Calculations on Fe2Co (I4/mmm) with r2SCAN meta-GGA yield a density of states N(E) averaged over approximately EF ± 0.2 eV of 0.341 states/eV per atom, an average vF of 6.262 10⁵ m/s, a spin polarization near the Fermi level of -19.32 %, an arithmetic mean of the Voigt and Reuss shear moduli of 104.1 GPa, a Hill-averaged Young's modulus of 265.2 GPa and a maximum spin magnetic moment on a single atom of 2.938 μB.

Calculations on TiCo4Al3 (I4/mmm) (under an applied pressure of 9 GPa) with DFT-LDA yield a density of states N(E) averaged over approximately EF ± 0.2 eV of 0.784 states/eV per atom and a maximum spin magnetic moment on a single atom of 0.000 μB.

With r2SCAN meta-GGA, we obtain for Ta2W3C2N3 (Amm2) ((010) plane strained biaxially by -1.5%) a density of states N(E) averaged over approximately EF ± 0.2 eV of 0.180 states/eV per atom, an E_strained − E_unstrained of 14.05 meV/atom and a ⟨σ∥⟩ (tension positive) of -14.21 GPa.

Calculations on TiBi2ScO6 (R3) (at the lattice parameters of TiBi2FeO6) with optPBE-vdW yield a density of states N(E) averaged over approximately EF ± 0.2 eV of 0.432 states/eV per atom.

With SCAN, we obtain for PdSe (R-3m) (at the lattice parameters of PtSe) a density of states N(E) averaged over approximately EF ± 0.2 eV of 0.528 states/eV per atom and an average vF of 6.573 10⁵ m/s.

With r2SCAN+D3(BJ), we obtain for Ta2SnTe3S3 (Cm) (remark: doubtful) a density of states N(E) averaged over approximately EF ± 0.2 eV of 0.309 states/eV per atom.

With vdW-DF-C09, we obtain for TaMo2S3Se3 (Cm) a density of states N(E) averaged over approximately EF ± 0.2 eV of 0.250 states/eV per atom.

Calculations on RhMn3Ag2 (Amm2) with HISS (remark: not the ground state) yield a density of states N(E) averaged over approximately EF ± 0.2 eV of 0.341 states/eV per atom, a spin polarization near the Fermi level of -29.18 % and a maximum spin magnetic moment on a single atom of 4.477 μB.

Calculations on NiSe2 (P6_3mc) with r2SCAN+D3(BJ) yield a density of states N(E) averaged over approximately EF ± 0.2 eV of 0.412 states/eV per atom, an arithmetic mean of the Voigt and Reuss shear moduli of 22.43 GPa, a Hill-averaged Young's modulus of 59.78 GPa, a C11 of 160.2 GPa, a C12 of 63.48 GPa and a C13 of 28.48 GPa.

With r2SCAN-L, we obtain for Pt2Cu3Al5 (P4/mmm) (ε = +3.6% along [110], all other strain components zero) a density of states N(E) averaged over approximately EF ± 0.2 eV of 0.280 states/eV per atom.

With optB88-vdW, we obtain for Au5Zn (P-62m) (-1.5% uniaxial deformation along [0001]) a density of states N(E) averaged over approximately EF ± 0.2 eV of 0.272 states/eV per atom.

With rev-vdW-DF2, we obtain for CuIn2AlO5 (P3m1) a density of states N(E) averaged over approximately EF ± 0.2 eV of 0.247 states/eV per atom.